Simulation summary

crystal	space group	case	theory	remark	result
CoTi2S4	C2/m	(100) surface plane, top layer Co, then 2 S and, on the other side, top layer 2 S, then Ti	r2SCAN	-	mean surface energy 0.76 J/m²; mean tensile surface stress averaged over directions -0.5 N/m
LiAg2PS4	I-42m	As on S's site	r2SCAN with HSE06 band edges	-	unpaired electrons (charge 0) 1; unpaired electrons (charge -1) 0.00
LiPdGaF6	P-31c	(10-10) surface, ending in half a plane of Pd2F4 over LiGaF4, from the bulk band edges	r2SCAN	-	electron affinity 5.3 eV
β-Ga2O3	C2/m	Be on Ga's site next to Zn on Ga's site	HSE06	the host may rearrange around Be_Ga–Zn_Ga(+2); shallow levels aren't counted	highest stable charge 2 e
Mn3PSe8	R-3m	-	r2SCAN+rVV10	-	exfoliation energy 19.7 meV/Å²; exfoliation energy 71 meV/atom; exfoliation energy from a better stacking 20.7 meV/Å²; layer ionisation energy 5.42 eV
ZrCrP	Pnma	(210) surface plane, top layer P, then Zr	r2SCAN	-	surface energy 1.7 J/m2
ordered InAs0.75P0.25	P-43m	native As interstitial, Δμ at the growth limit of lowest defect ΔHf	r2SCAN+rVV10 with HSE06 band edges	further charges may be stable	formation energy with Fermi level in mid gap 2.62 eV
La2MnGaO6	P21/c	(010) surface plane, top layer 2 O, then La, from the bulk band edges	HSE06	-	electron affinity 3.1 eV
α-quartz germanium oxide	P3121	substitutional Hf impurity at the Ge site adjacent to a substitutional P impurity at the Ge site	HSE06	shallow levels aren't counted	highest stable charge 1 e
GaN (gallium(III) nitride)	-	substitutional Mn impurity at the Ga site adjacent to a substitutional Sc impurity at the Ga site	HSE06	-	binding energy (positive if they attract) (Mn_Ga(+2) + Sc_Ga(0) → Mn_Ga–Sc_Ga(+2)) 0.14 eV; binding energy (positive if they attract) (Mn_Ga(+1) + Sc_Ga(0) → Mn_Ga–Sc_Ga(+1)) 0.14 eV; binding energy (positive if they attract) (Mn_Ga(0) + Sc_Ga(0) → Mn_Ga–Sc_Ga(0)) 0.13 eV; binding energy (positive if they attract) (Mn_Ga(-1) + Sc_Ga(0) → Mn_Ga–Sc_Ga(-1)) 0.06 eV
m-zirconium oxide	-	substitutional Ca impurity at the Zr site adjacent to a substitutional Sc impurity at the Zr site	HSE06	the host may rearrange around Ca_Zr–Sc_Zr(0); the host may rearrange around Ca_Zr–Sc_Zr(-1)	transition level above valence band (0/-1) 1.00 eV; transition level below conduction band (0/-1) 4.21 eV
Nb3Cr3N	Fd-3m	(100) surface, ending in half a plane of Cr2N2 over 2 Cr	r2SCAN	-	surface energy 2.7 J/m2